We ran r2SCAN+rVV10 on W(NtBu)2(NMe2)2 adsorbed on bare W(110) (undissociated, 0.67 molecules/nm²) (remark: this method missed its lab check; partly dissociated, with a bond stretched by over 18%; at best metastable, as a reacted form is lower in r2SCAN+rVV10) and found that its adsorption energy (negative if bound) is -5.08 eV. We ran rev-vdW-DF2//r2SCAN+rVV10 on Ga(tBu)3 adsorbed on α-cristobalite SiO2(101) with 4.9 single silanols per nm² (undissociated, 0.61 molecules/nm²) (remark: the same calculation in r2SCAN+rVV10 missed its lab check) and found that its adsorption energy (negative if bound) is -0.95 eV. When Si(CH₃)₃(N(CH₃)₂) adsorbed on the Mo(110) surface is calculated with optB88-vdW//rev-vdW-DF2 (remark: the same calculation in rev-vdW-DF2 missed its lab check), the adsorption energy E_ads (negative = bound) is -1.18 eV and the formation energy (gas-phase reference states: CH₄, NH₃, SiH₄, H₂) is 0.97 eV. We ran r2SCAN+rVV10 on AlCl₃ on hydroxylated α-Al₂O₃(0001) with 15.3 bridging OH per nm² (undissociated, 0.73 molecules/nm²) (remark: not checked against measurements; counts from the monomer, though the vapour can be largely dimers) and found that its adsorption energy (negative if bound) is -2.57 eV. When RuCp2 adsorbed on Si(100)-(2×1), with one Cl on each dimer atom (undissociated, 0.85 molecules/nm²) is calculated with r2SCAN+rVV10 (remark: not checked against measurements), the adsorption energy (negative if bound) is -0.55 eV. We ran RPBE//rev-vdW-DF2 on AlHI2 adsorbed on Al-terminated γ-TiAl(110) (remark: the same calculation in rev-vdW-DF2 missed its lab check) and found that its adsorption energy E_ads (negative = bound) is -1.54 eV and its E_f [reference phases: Al(s), HI(g), H₂(g)] is -2.99 eV. We ran vdW-DF2 on AlMe2Cl adsorbed on Cu(100), with half a layer of Cl in fourfold hollows (c(2×2)) (undissociated, 0.99 molecules/nm²) (remark: not checked against measurements; may include a relaxation of the slab itself; counts from the monomer, though the vapour can be largely dimers) and found that its adsorption energy (negative if bound) is -0.50 eV. When SiH4 adsorbed on Si-terminated hexagonal MoSi2(10-11) is calculated with rev-vdW-DF2 (remark: this method missed its lab check), the adsorption energy E_ads (negative = bound) is -0.23 eV.